Simulation summary

compound, symmetry, case, theory, remark, static dielectric constant, measured
Al2PAs, P-4m2, -, LDA, -, 10.9, -
half-Heusler ZrNiGe, F-43m, -, PBEsol, doubtful, 25.2, -
wolframite-type magnesium tungstate, "P2/c, No. 13", under biaxial strain of +1.6% in the (100) plane, PBEsol, -, 14.5, "unstrained MgWO4 (P2/c): static permittivity 18 (298 K, eps22 component, 5-500 kHz)"
B2 rubidium iodide, -, at the lattice parameters of KI, PBE, -, 7.0, "unstrained RbI (Fm-3m): static permittivity 4.94 (298 K, at 5 kHz)"
YGa4AlN6, Cm, -, PBE, -, 11.8, -
KBr, Fm-3m, on the lattice of KCl, PBEsol, -, 4.4, "unstrained KBr (B1, Fm-3m): static permittivity 4.9 (10^2 to 10^10 Hz)"
strontium hydride fluoride, "F-43m, No. 216", under biaxial strain of +0.75% in the (001) plane, PBEsol, -, 8.3, -
ordered CdS0.5Se0.5, "P3m1, No. 156", under uniaxial strain of +1% in the [0001] direction, PBE, doubtful, 11.2, -
TaNb3N4, Pmm2, -, PBE, doubtful, 25.8, -
NaAg3I4, P-43m, -, PBE, -, 6.4, -
ordered Ge0.5Si0.5C, "P3m1, No. 156", -, PBEsol, -, 10.8, -
3R-molybdenum diselenide, -, "under biaxial strain of +2% in the (0001) plane, other dimensions fixed", PBE+D3(BJ), -, 15.2, unstrained MoSe2 (P63/mmc): static permittivity 20 (in the basal plane)